Compound, Case, Functional, Remark, Result
unpassivated (110) face of rutile-structured TiO2, "ordered monolayer of the phosphonic acid C12H11O3P (R-PO(OH)2 → RPO3H* + H*, R = biphenyl-4-yl, H* on a surface anion), molecules packed at 3.49 per nm², 2 to a cell", optB88-vdW on rev-vdW-DF2 geometries, "not checked against measurements; sensitive to the slab's thickness; protons moved, so the layer isn't quite the equation's product", "average reaction energy per adsorbate (uncoated surface and gas as reference, negative = favourable) -3.40 eV"
clean Rh(111) single-crystal surface, "ordered monolayer of the carboxylic acid C7HF5O2 (R-COOH → RCOO* + ½ H2, R = pentafluorophenyl), molecules packed at 3.22 per nm², 2 to a cell", optB88-vdW on rev-vdW-DF2 geometries, not checked against measurements, "average reaction energy per adsorbate (uncoated surface and gas as reference, negative = favourable) -1.55 eV"
uncovered (10-10) surface of hexagonal wurtzite-type ZnO, "ordered monolayer of the thiol C7H8S (R-SH → RS* + H*, R = benzyl, H* on a surface anion), molecules packed at 2.98 per nm², 1 to a cell", optB88-vdW on rev-vdW-DF2 geometries, not checked against measurements, "average reaction energy per adsorbate (uncoated surface and gas as reference, negative = favourable) -2.50 eV"
clean Ir(111) single-crystal surface, "ordered monolayer of the carboxylic acid C13H23F3O2 (R-COOH → RCOO* + ½ H2, R = 12,12,12-trifluorododecyl), molecules packed at 3.14 per nm², 1 to a cell", rev-vdW-DF2, not checked against measurements; a thicker slab probably binds a little more strongly, "average reaction energy per adsorbate (uncoated surface and gas as reference, negative = favourable) -1.72 eV; energy change per unit area on reaction of the gas with the uncoated surface (negative if energy is released) -5.4 eV/nm²"